Within LDA, SbB₃N₄ in Pmm2 (external pressure of 1.5 GPa) is found to have a density of states within about 0.4 eV of the Fermi level of 0.100 states/eV per atom.
VTa₄TiC₄ in C2/m was studied in GGA-PBE, where its density of states within about 0.2 eV of the Fermi level equals 0.256 states/eV per atom.